PdPt3Si8 (space group C2/m) | AM05 (remark: doubtful: the k-mesh, or the interpolation on it, may be too coarse) | density of states within about 0.4 eV of the Fermi energy: 0.332 states/eV per atom
beta1-AlCu₃ (space group No. 225), copper-site chromium (next to 4 Al and 4 Cu), 1 in 24 | GGA-PBEsol | density of states within about 0.4 eV of the Fermi energy: 0.322 states/eV per atom | spin polarization near the Fermi level: -16.06 % | highest spin magnetic moment among all atomic sites: 2.686 μB
Ba₅BiSn₂ (space group No. 69), bismuth-site lead, 1 in 4 | HSE | density of states within about 0.4 eV of the Fermi energy: 0.355 states/eV per atom
As₄HfTiW₂ (space group No. 8) | r²SCAN | density of states within about 0.4 eV of the Fermi energy: 0.390 states/eV per atom | mixing energy relative to TiWAs₂ and HfWAs₂ in the Pmc21 structure: 8.233 meV/atom
Ge₇Nb₁₀ (space group No. 162), neutral vacant niobium site (site 1 of 3), 34-atom cell | HSE | density of states within about 0.4 eV of the Fermi energy: 0.393 states/eV per atom
Mg₃Ru (space group No. 139), neutral vacant magnesium site (site 3 of 3), 32-atom cell | r2SCAN+SOC | density of states within about 0.4 eV of the Fermi energy: 0.537 states/eV per atom
Ti3Ag3S8 (space group R-3m), neutral S vacancy (next to 1 Ag and 3 Ti), 28-atom cell | GGA-PBEsol | density of states within about 0.4 eV of the Fermi energy: 0.491 states/eV per atom
Ru₂Sn₃Ti₃ (space group No. 189) | AM05 | density of states within about 0.4 eV of the Fermi energy: 0.590 states/eV per atom
AsBi₂PSc₄ (space group No. 10), neutral bismuth on the phosphorus site, 32-atom cell | LDA | density of states within about 0.4 eV of the Fermi energy: 0.321 states/eV per atom
MgHfNi4 (space group F-43m), neutral H interstitial, 24-atom cell | r²SCAN | density of states within about 0.4 eV of the Fermi energy: 0.692 states/eV per atom
Zr4Co7Ge6 (space group Im-3m) | GAM | density of states within about 0.4 eV of the Fermi energy: 0.610 states/eV per atom
Ni₂PdS₄ (space group No. 141), neutral nickel on the palladium site, 28-atom cell | r²SCAN | density of states within about 0.4 eV of the Fermi energy: 0.555 states/eV per atom